{"formula": "beta-HfIN", "case": "electrons in the conduction band", "xc": "r2SCAN + SOC", "remark": "The undoped crystal's own electrons and holes change the coefficient by 10 μV/K or more up to 10¹⁹ per cm³ at 900 K, and the second set's often at heavier doping and lower temperature too. Those values hang on the gap, and on giving electrons and holes the same relaxation time. r2SCAN usually makes a gap too narrow. HSE06 gives these bands a gap of 1.32 eV", "Seebeck coefficient S at T = 300 K and doping concentration 1e+18 cm⁻³ [uV/K]": -593, "Seebeck coefficient S at T = 300 K and doping concentration 1e+19 cm⁻³ [uV/K]": -394, "Seebeck coefficient S at T = 300 K and doping concentration 1e+20 cm⁻³ [uV/K]": -196, "Seebeck coefficient S at T = 300 K and doping concentration 1e+21 cm⁻³ [uV/K]": -36}
{"formula": "AlNO2Zn2", "sg": "Cmc21, #36", "case": "electrons in the conduction band", "xc": "r2SCAN + SOC", "Seebeck coefficient S at T = 300 K and doping concentration 1e+18 cm⁻³ [uV/K]": -329, "Seebeck coefficient S at T = 300 K and doping concentration 1e+19 cm⁻³ [uV/K]": -148, "Seebeck coefficient S at T = 300 K and doping concentration 1e+20 cm⁻³ [uV/K]": -41}
{"formula": "N6Sc5Y", "sg": "C2/m, #12", "case": "holes in the valence band", "xc": "r2SCAN + SOC", "remark": "The undoped crystal's own electrons and holes change the coefficient by 10 μV/K or more up to 10¹⁹ per cm³ at 600 K and up to 10²⁰ at 900 K, and the second set's often at heavier doping and lower temperature too. Those values, of which some even have their sign reversed, hang on the gap, and on giving electrons and holes the same relaxation time. r2SCAN usually makes a gap too narrow. HSE06 gives these bands a gap of 0.94 eV", "Seebeck coefficient S at T = 300 K and doping concentration 1e+18 cm⁻³ [uV/K]": 491, "Seebeck coefficient S at T = 300 K and doping concentration 1e+19 cm⁻³ [uV/K]": 299, "Seebeck coefficient S at T = 300 K and doping concentration 1e+20 cm⁻³ [uV/K]": 131, "Seebeck coefficient S at T = 300 K and doping concentration 1e+21 cm⁻³ [uV/K]": 35}
{"formula": "La2O7Si2", "sg": "P21/c, #14", "case": "holes in the valence band", "xc": "HSE06 + SOC", "Seebeck coefficient S at T = 300 K and doping concentration 1e+18 cm⁻³ [uV/K]": 628, "Seebeck coefficient S at T = 300 K and doping concentration 1e+19 cm⁻³ [uV/K]": 430, "Seebeck coefficient S at T = 300 K and doping concentration 1e+20 cm⁻³ [uV/K]": 241, "Seebeck coefficient S at T = 300 K and doping concentration 1e+21 cm⁻³ [uV/K]": 110}
{"formula": "Cu2TeSe3", "sg": "Cc", "case": "electrons", "xc": "r2SCAN + SOC", "remark": "The undoped crystal's own electrons and holes change the coefficient by 10 μV/K or more up to 10¹⁹ per cm³ at 600 K and up to 10²⁰ at 900 K, and the second set's often at heavier doping and lower temperature too. Those values hang on the gap, and on giving electrons and holes the same relaxation time. r2SCAN usually makes a gap too narrow. HSE06 gives these bands a gap of 0.97 eV", "Seebeck coefficient S at T = 300 K and doping concentration 1e+18 cm⁻³ [uV/K]": -432, "Seebeck coefficient S at T = 300 K and doping concentration 1e+19 cm⁻³ [uV/K]": -243, "Seebeck coefficient S at T = 300 K and doping concentration 1e+20 cm⁻³ [uV/K]": -113, "Seebeck coefficient S at T = 300 K and doping concentration 1e+21 cm⁻³ [uV/K]": -52}
{"formula": "BaSrCr2O8", "sg": "R-3", "case": "holes", "xc": "HSE06 + SOC", "Seebeck coefficient S at T = 300 K and doping concentration 1e+18 cm⁻³ [uV/K]": 779, "Seebeck coefficient S at T = 300 K and doping concentration 1e+19 cm⁻³ [uV/K]": 580, "Seebeck coefficient S at T = 300 K and doping concentration 1e+20 cm⁻³ [uV/K]": 383, "Seebeck coefficient S at T = 300 K and doping concentration 1e+21 cm⁻³ [uV/K]": 191}
{"formula": "Ag2HgSiTe4", "sg": "I-42m, #121", "case": "holes in the valence band", "xc": "r2SCAN + SOC", "remark": "The undoped crystal's own electrons and holes change the coefficient by 10 μV/K or more up to 10¹⁸ per cm³ at 300 K, up to 10¹⁹ at 600 K and up to 10²⁰ at 900 K, and the second set's often at heavier doping and lower temperature too. Those values, of which some even have their sign reversed, hang on the gap, and on giving electrons and holes the same relaxation time. r2SCAN usually makes a gap too narrow. HSE06 gives these bands a gap of 0.48 eV", "Seebeck coefficient S at T = 300 K and doping concentration 1e+18 cm⁻³ [uV/K]": 160, "Seebeck coefficient S at T = 300 K and doping concentration 1e+19 cm⁻³ [uV/K]": 227, "Seebeck coefficient S at T = 300 K and doping concentration 1e+20 cm⁻³ [uV/K]": 103, "Seebeck coefficient S at T = 300 K and doping concentration 1e+21 cm⁻³ [uV/K]": 50}
{"formula": "Cs2PtF6", "sg": "P-3m1", "case": "holes", "xc": "r2SCAN + SOC", "remark": "The holes are so heavy that they may hop rather than move in bands, which the calculation assumes", "Seebeck coefficient S at T = 300 K and doping concentration 1e+18 cm⁻³ [uV/K]": 804, "Seebeck coefficient S at T = 300 K and doping concentration 1e+19 cm⁻³ [uV/K]": 606, "Seebeck coefficient S at T = 300 K and doping concentration 1e+20 cm⁻³ [uV/K]": 406, "Seebeck coefficient S at T = 300 K and doping concentration 1e+21 cm⁻³ [uV/K]": 202}
{"formula": "KTlO", "sg": "C2/m", "case": "electrons", "xc": "HSE06 + SOC", "Seebeck coefficient S at T = 300 K and doping concentration 1e+18 cm⁻³ [uV/K]": -440, "Seebeck coefficient S at T = 300 K and doping concentration 1e+19 cm⁻³ [uV/K]": -247, "Seebeck coefficient S at T = 300 K and doping concentration 1e+20 cm⁻³ [uV/K]": -88, "Seebeck coefficient S at T = 300 K and doping concentration 1e+21 cm⁻³ [uV/K]": -19}
{"formula": "Cu2GaInO4", "sg": "P-3m1, #164", "case": "holes in the valence band", "xc": "HSE06 + SOC", "Seebeck coefficient S at T = 300 K and doping concentration 1e+18 cm⁻³ [uV/K]": 783, "Seebeck coefficient S at T = 300 K and doping concentration 1e+19 cm⁻³ [uV/K]": 584, "Seebeck coefficient S at T = 300 K and doping concentration 1e+20 cm⁻³ [uV/K]": 386, "Seebeck coefficient S at T = 300 K and doping concentration 1e+21 cm⁻³ [uV/K]": 190}
{"formula": "AgCuIn2Se4", "sg": "I-42m, #121", "case": "holes in the valence band", "xc": "r2SCAN + SOC", "remark": "The undoped crystal's own electrons and holes change the coefficient by 10 μV/K or more up to 10¹⁹ per cm³ at 300 K, up to 10²⁰ at 600 K and up to 10²⁰ at 900 K, and the second set's often at heavier doping and lower temperature too. Those values, of which some even have their sign reversed, hang on the gap, and on giving electrons and holes the same relaxation time. r2SCAN usually makes a gap too narrow. HSE06 gives these bands a gap of 0.59 eV", "Seebeck coefficient S at T = 300 K and doping concentration 1e+18 cm⁻³ [uV/K]": -45, "Seebeck coefficient S at T = 300 K and doping concentration 1e+19 cm⁻³ [uV/K]": 198, "Seebeck coefficient S at T = 300 K and doping concentration 1e+20 cm⁻³ [uV/K]": 159, "Seebeck coefficient S at T = 300 K and doping concentration 1e+21 cm⁻³ [uV/K]": 63}
{"formula": "O3W", "sg": "Cmcm, #63", "case": "holes in the valence band", "xc": "HSE06 + SOC", "Seebeck coefficient S at T = 300 K and doping concentration 1e+18 cm⁻³ [uV/K]": 723, "Seebeck coefficient S at T = 300 K and doping concentration 1e+19 cm⁻³ [uV/K]": 525, "Seebeck coefficient S at T = 300 K and doping concentration 1e+20 cm⁻³ [uV/K]": 326, "Seebeck coefficient S at T = 300 K and doping concentration 1e+21 cm⁻³ [uV/K]": 130}